DFT results

## (1 0 1) Al2FeRh3 surface (P4/mmm), 5.6-Å-thick slab
HSE results
computed band gap: 0.00 eV

## Co6NiPd (P3m1)
HSE results
computed band gap: 0.00 eV

## AlSe (P63mc)
HSE06@PBE results
computed band gap: 1.84 eV

## Al3CuNiPdZr3 (P-6)
r²SCAN results
computed band gap: 0.00 eV